Calculated properties

Calculations on interstitial O in GeAsSe (Pnna) with r²SCAN+rVV10 with HSE06 band edges (remark: a lower state may be missing) yield an ε(-2/0) − E$_v$ of 1.92 eV and an E$_c$ − ε(-2/0) of 0.35 eV.
With DD-RSH-CAM, we obtain for a Cr interstitial defect in lead zirconate titanate 50/50 (Pb$_2$ZrTiO$_6$) (R3m) (remark: a lower state may be missing; less sure for a partly filled d or f shell; this method missed its lab check) an ε(+3/+4) − E$_v$ of 0.33 eV, an E$_c$ − ε(+3/+4) of 4.06 eV, an ε(+2/+3) − E$_v$ of 2.25 eV and an E$_c$ − ε(+2/+3) of 2.14 eV.
Calculations on a Ni interstitial defect in ordered Ga$_{0.125}$Al$_{0.875}$N (Cm) (an ordered alloy) with hybrid DFT (HSE06) (remark: a lower state may be missing; less sure for a partly filled d or f shell; a charge may not be stable; the host's gap may be too narrow; this method missed its lab check) yield an ε(-2/0) − E$_v$ of 5.06 eV and an E$_c$ − ε(-2/0) of 0.16 eV.
Calculations on substitutional Ga in carbon (C) (Fd-3m) (net spin 2 μB at charge +1 and 1 μB at charge 0) with hybrid DFT (HSE06) yield an ε(0/+1) − E$_v$ of 0.09 eV and an E$_c$ − ε(0/+1) of 5.20 eV.
With hybrid DFT (HSE06), we obtain for interstitial O in amorphous In-Ga-Zn oxide (In:Ga:Zn = 10:1:1) (at a site where it rests at charge 0 as a peroxide ion, with O bonded to Ga at 1.87 Å, In at 2.24 Å, and O bonded to In at 2.21 Å, In at 2.30 Å) (remark: a learned potential made the glass; not checked against measurements, and a related check on crystals missed; one site in one model) an ε(-2/0) − E$_v$ of 1.78 eV.
Calculations on Al_B–V_N complex in free-standing monolayer h-BN with rev-vdW-DF2 (remark: such values missed their lab check) yield an ε(0/+1) − E$_v$ of 1.02 eV, a CTL (+1/0) w.r.t. vacuum of -4.95 eV, an ε(-1/0) − E$_v$ of 3.45 eV and a CTL (0/-1) w.r.t. vacuum of -2.53 eV.
Calculations on As substituting for Nb in ferroelectric lithium metaniobate with r²SCAN with HSE06 band edges (remark: the carriers may be the host's own; a charge may not be stable; the host's gap is unsure; the carriers probably lie mostly on the host's atoms) yield an ε(0/+4) − E$_v$ of 1.15 eV and an E$_c$ − ε(0/+4) of 3.89 eV.
Calculations on W-substitutional Ir in freestanding ML 2H-WSe$_2$ with dielectric-dependent range-separated hybrid r²SCAN (remark: such values missed their lab check) yield an ε(-1/0) − E$_v$ of 1.67 eV, an E$_c$ − ε(-1/0) of 0.91 eV, a CTL (0/-1) w.r.t. vacuum of -4.10 eV, an ε(-2/-1) − E$_v$ of 2.67 eV, an E$_c$ − ε(-2/-1) of -0.09 eV and a CTL (-1/-2) w.r.t. vacuum of -3.10 eV.
With hybrid DFT (HSE06), we obtain for Ge substituting for Ca in cubic calcium difluoride (remark: a charge may not be stable; the host's gap may be too narrow) an ε(-1/0) − E$_v$ of 8.01 eV, an E$_c$ − ε(-1/0) of 1.43 eV, an ε(-2/-1) − E$_v$ of 8.22 eV, an E$_c$ − ε(-2/-1) of 1.22 eV, an ε(-3/-2) − E$_v$ of 8.30 eV and an E$_c$ − ε(-3/-2) of 1.14 eV.
With hybrid DFT (HSE06), we obtain for Ga substituting for Zn in zinc telluride (ZnTe) (remark: spin-orbit coupling matters here, and is left out; this method missed its lab check) an ε(-1/+1) − E$_v$ of 1.79 eV and an E$_c$ − ε(-1/+1) of 0.54 eV.
Calculations on a Ru interstitial defect in zinc monoxide (ZnO) with DD-RSH-CAM (remark: a lower state may be missing; less sure for a partly filled d or f shell; a charge may not be stable; the host's gap may be too wide; this method missed its lab check) yield an ε(+1/+2) − E$_v$ of 3.56 eV, an E$_c$ − ε(+1/+2) of 0.38 eV, an ε(0/+1) − E$_v$ of 3.66 eV and an E$_c$ − ε(0/+1) of 0.28 eV.
With dielectric-dependent range-separated hybrid r²SCAN, we obtain for W-substitutional Sn in freestanding ML 2H-WS$_2$ (remark: such values missed their lab check) an ε(0/+1) − E$_v$ of 0.62 eV, an E$_c$ − ε(0/+1) of 2.31 eV, a CTL (+1/0) w.r.t. vacuum of -5.81 eV, an ε(-1/0) − E$_v$ of 1.56 eV, an E$_c$ − ε(-1/0) of 1.37 eV and a CTL (0/-1) w.r.t. vacuum of -4.88 eV.
With DD-RSH-CAM, we obtain for As substituting for O in B-ditantalum pentoxide (C2/c) (on the 8f site with 2 Ta neighbours at a mean 1.92 Å) (remark: an unsure finite-size correction; this method missed its lab check) an ε(+3/+5) − E$_v$ of 3.66 eV and an E$_c$ − ε(+3/+5) of 1.99 eV.
When CdS (P63mc) is measured, the defect level above the valence band is 120 meV, or 0.12 eV (for P, acceptor, shallower of two listed levels) and the defect level above the valence band is 0.78 eV (for P, deep acceptor, substitutional). Calculations on P substituting for S in wurtzite cadmium monosulfide with DD-RSH-CAM (remark: a charge may not be stable; this method missed its lab check) yield an ε(+3/+4) − E$_v$ of 0.09 eV, an E$_c$ − ε(+3/+4) of 2.72 eV, an ε(0/+1) − E$_v$ of 0.97 eV, an E$_c$ − ε(0/+1) of 1.84 eV, an ε(-1/0) − E$_v$ of 1.20 eV and an E$_c$ − ε(-1/0) of 1.61 eV.
With DFT (r2SCAN), we obtain for O interstitial in amorphous In-Ga-Zn-O (In:Ga:Zn = 5:1:3) (at a site where it rests at charge 0 as a peroxide ion, with O bonded to In at 2.17 Å, In at 2.21 Å, and O bonded to Zn at 2.00 Å, Zn at 2.07 Å, Zn at 2.19 Å) (remark: a learned potential made the glass; not checked against measurements, and a related check on crystals missed; one site in one model) an ε(-2/0) − E$_v$ of 0.29 eV.
With rev-vdW-DF2, we obtain for Mg on Sn's site in free-standing monolayer 1T-SnSe2 (remark: one charge is never the lowest in HSE06 (negative U); such values missed their lab check) an ε(+1/+2) − E$_v$ of -0.24 eV, an E$_c$ − ε(+1/+2) of 0.95 eV, a CTL (+2/+1) w.r.t. vacuum of -6.41 eV, an ε(0/+1) − E$_v$ of -0.15 eV, an E$_c$ − ε(0/+1) of 0.86 eV and a CTL (+1/0) w.r.t. vacuum of -6.32 eV.
With hybrid DFT (HSE06), we obtain for Rh substituting for Hf in monoclinic hafnium(IV) oxide (in its lowest form at each charge) (remark: the spin is unsure; not checked against measurements) an ε(0/+1) − E$_v$ of 0.89 eV, a dε(+1/0)/dP, referenced to the VBM of -1 meV/GPa and a ∂(E$_{CBM}$ − ε(+1/0))/∂P of 2 meV/GPa.
Calculations on P on N's site in Si2ON2 (Cmc21) with G0W0 from r²SCAN + r²SCAN relaxation energies (remark: the host's gap may be too narrow; the carriers probably lie mostly on the host's atoms; not converged with the cell's size; not checked against measurements) yield an ε(0/+1) − E$_v$ of 1.12 eV and an ε(-2/0) − E$_v$ of 6.50 eV.
Calculations on a B interstitial defect in 3R-moly disulfide with hybrid DFT (HSE06) (remark: a lower state may be missing; a charge may not be stable; this method missed its lab check) yield an ε(0/+1) − E$_v$ of 0.48 eV, an E$_c$ − ε(0/+1) of 0.85 eV, an ε(-1/0) − E$_v$ of 0.57 eV and an E$_c$ − ε(-1/0) of 0.77 eV.
With hybrid DFT (HSE06), we obtain for an Al interstitial defect in beta-trisilicon tetranitride (remark: a lower state may be missing; the guest may have taken a host atom's site; the host's gap may be too narrow; this method missed its lab check) an ε(0/+1) − E$_v$ of 3.11 eV, an E$_c$ − ε(0/+1) of 2.66 eV, an ε(-1/0) − E$_v$ of 4.14 eV, an E$_c$ − ε(-1/0) of 1.62 eV, an ε(-3/-1) − E$_v$ of 4.95 eV and an E$_c$ − ε(-3/-1) of 0.81 eV.
With DD-RSH-CAM, we obtain for S substituting for O in ordered Hf$_{0.5}$Zr$_{0.5}$O$_2$ (Cmmm) (on the 4j site with 2 Hf + 1 Zr neighbours at a mean 2.10 Å) an ε(0/+4) − E$_v$ of 2.78 eV and an E$_c$ − ε(0/+4) of 3.67 eV.
Calculations on interstitial Co in wurtzite CdSe (P63mc) with hybrid DFT (HSE06) (remark: a lower state may be missing; spin-orbit coupling matters here, and is left out; less sure for a partly filled d or f shell; this method missed its lab check) yield an ε(+1/+2) − E$_v$ of 0.73 eV and an E$_c$ − ε(+1/+2) of 0.85 eV.
With DFT (r2SCAN), we obtain for Li on Ga's site in wurtzite GaN (P63mc) (in its lowest form at each charge) (remark: not checked against measurements) an ε(-2/-1) − E$_v$ of 0.72 eV, a dε(-1/-2)/dP, referenced to the VBM of -3 meV/GPa and a ∂(E$_{CBM}$ − ε(-1/-2))/∂P of 38 meV/GPa.
With DFT (r2SCAN), we obtain for Zn on Si's site next to interstitial Li in diamond cubic Si (Fd-3m) (in its lowest form at each charge) an ε(-1/0) − E$_v$ of 0.10 eV, a dε(0/-1)/dP, referenced to the VBM of -4 meV/GPa and a ∂(E$_{CBM}$ − ε(0/-1))/∂P of -14 meV/GPa.
With DD-r²SCAN, we obtain for Ru substituting for Zr in monoclinic zirconium(IV) oxide (P2$_1$/c) (net spin 1 μB at charge -1 and 0 μB at charge -2) an ε(-2/-1) − E$_v$ of 4.43 eV and an E$_c$ − ε(-2/-1) of 1.58 eV.
With PBEsol on r²SCAN geometries, we obtain for an additional scandium atom in the amorphous Al$_2$O$_3$ matrix (mean over cells' lowest sites) (remark: not checked against measurements; a learned potential made the glass; charge or spin leaves the guest in some cells; an electronic state is unsure; this method may prefer other sites) an ε(+1/+2) − E$_v$ of 2.96 eV.
With r²SCAN with HSE06 band edges + a hydrogenic model with r²SCAN's band mass, we obtain for an Al interstitial defect in rutile tin(IV) oxide (remark: a lower state may be missing; an unsure finite-size correction; the host's gap may be too narrow) an ε(+2/+3) − E$_v$ of 2.63 eV and an E$_c$ − ε(+2/+3) of 0.22 eV.
With DFT (r2SCAN), we obtain for Cl substituting for N in aluminium nitride (AlN) (in its lowest form at each charge) (remark: not checked against measurements) an ε(0/+1) − E$_v$ of 4.65 eV, a dε(+1/0)/dP, referenced to the VBM of -8 meV/GPa and a ∂(E$_{CBM}$ − ε(+1/0))/∂P of 50 meV/GPa.
With DD-RSH-CAM, we obtain for C substituting for Y in YAG (yttrium aluminium garnet) (Ia-3d) (remark: the carriers may be the host's own; a charge may not be stable; the host's gap may be too wide; this method missed its lab check) an ε(-3/-2) − E$_v$ of 7.31 eV and an E$_c$ − ε(-3/-2) of 0.78 eV.
Calculations on As substituting for F in rutile magnesium difluoride with DD-RSH-CAM (remark: the host's gap may be too wide) yield an ε(-1/0) − E$_v$ of 10.36 eV, an E$_c$ − ε(-1/0) of 3.84 eV, an ε(-2/-1) − E$_v$ of 11.23 eV and an E$_c$ − ε(-2/-1) of 2.97 eV.
With r²SCAN with HSE06 band edges, we obtain for Fe substituting for Sc in ordered Sc$_{0.125}$Al$_{0.875}$N (Cm) (an ordered alloy) (remark: less sure for a partly filled d or f shell; the host's gap may be too narrow; this method missed its lab check) an ε(+1/+2) − E$_v$ of 0.66 eV, an E$_c$ − ε(+1/+2) of 4.69 eV, an ε(0/+1) − E$_v$ of 1.19 eV, an E$_c$ − ε(0/+1) of 4.16 eV, an ε(-1/0) − E$_v$ of 3.92 eV and an E$_c$ − ε(-1/0) of 1.43 eV.
Calculations on Ru on Ge's site in alpha-GeSe (Pnma) with G0W0 from r²SCAN + r²SCAN+rVV10 relaxation energies (remark: less sure for a partly filled d or f shell; a charge may not be stable; not converged with the cell's size; not checked against measurements) yield an ε(-1/0) − E$_v$ of 1.08 eV and an ε(-2/-1) − E$_v$ of 1.14 eV.